r²SCAN+rVV10 run on orthorhombic Ga2NiIr2Ti3Si (space group Amm2) finished: energy of formation = -0.83 eV per atom
BEEF-vdW run on rhombohedral Ta2Hf2C3 (space group R3m) (remark: doubtful: it includes the strain energy of another functional's geometry) finished: energy of formation = -0.72 eV per atom
SevenNet-l3i5 (machine-learned potential) run on orthorhombic Pd3Zr3GeSi2 (space group Imm2) finished: energy of formation = -0.77 eV per atom
r2SCAN meta-GGA run on triclinic Co4FeCr (space group P-1) (remark: doubtful) finished: energy of formation = 0.10 eV per atom
vdW-DF-C09 run on trigonal Cu4AgNi (space group P-3m1) (remark: doubtful: it includes the strain energy of another functional's geometry) finished: energy of formation = 0.11 eV per atom
DFT (PBEsol) run on triclinic ordered LaIn0.75Ga0.25O3 (space group P-1) finished: energy of formation = -2.65 eV per atom
r²SCAN+SOC run on orthorhombic PdK2Te2 (space group Cmc21) finished: energy of formation = -0.93 eV per atom
r2SCAN meta-GGA run on LiBaBiI3Cl3 (space group P1) finished: energy of formation = -1.65 eV per atom